LAK on r2SCAN geometries run on low-density amorphous InGaZnO4 (4.75 g/cm³), In atom (bonded to 3 O and 1 H; to 4 O without the defect; 1.77 Å from the defect) at an O vacancy holding one H (charge +1; as H on metal; the missing O was bonded to 1 In, 1 Ga and 1 Zn; nearest metals In at 2.0 Å, Zn at 2.0 Å, Ga at 3.4 Å, In at 3.6 Å and Zn at 4.1 Å) (remark: such values missed their lab check, which had only other elements; a learned potential made the glass) finished: ¹¹⁵In quadrupolar coupling constant C_Q = 364 MHz